monoclinic Bi2ScGaO6 (space group P2_1/c, No. 14), O vacancy, 4e site, x = 0.15, y = 0.19, z = 0.45, in the growth limit that most favours the defect
functional: r2SCAN with HSE06 band edges
remark: further charges may be stable
formation energy with Fermi level at valence band top (charge +2): -2.57 eV
formation energy with Fermi level at valence band top (charge +1): 0.11 eV
formation energy with Fermi level at valence band top (charge 0): 2.52 eV
formation energy with Fermi level at valence band top (charge -1): 5.35 eV
formation energy with Fermi level at valence band top (charge -2): 7.80 eV

monoclinic La2Si2O7 (space group C2/m, No. 12), Cl dopant on an O site, Wyckoff 8j, (x, y, z) = (0.23, 0.14, 0.23), defect E_f minimized over growth conditions
functional: r2SCAN with HSE06 band edges
formation energy with Fermi level at valence band top (charge +1): -1.24 eV
formation energy with Fermi level at valence band top (charge 0): 3.63 eV
formation energy with Fermi level at valence band top (charge -1): 7.94 eV

Ruddlesden–Popper Nd2Ti2O5S2, Zr dopant on a Nd site, in the growth limit that most favours this defect
functional: r2SCAN with HSE06 band edges
remark: further charges may be stable
formation energy with Fermi level at valence band top (charge +1): -1.32 eV

Cu2MgSnSe4 (space group I-4), Cr on Sn's site, in the growth that favours it most
functional: r2SCAN with HSE06 band edges
remark: further charges may be stable
formation energy with Fermi level at valence band top (charge +2): 1.77 eV
formation energy with Fermi level at valence band top (charge 0): 1.03 eV
formation energy with Fermi level at valence band top (charge -1): 2.00 eV
formation energy with Fermi level at valence band top (charge -2): 3.54 eV